Computed values

the abstraction AlH(CH3)2(g) + Cl(g) → AlH(CH2)(CH3)(g) + HCl(g) was studied in ωB97X-D3(BJ), where its reaction entropy at 298 K and 1 bar equals 18.5 J/(mol K) and its zero-point contribution to the reaction enthalpy equals -14.2 kJ/mol.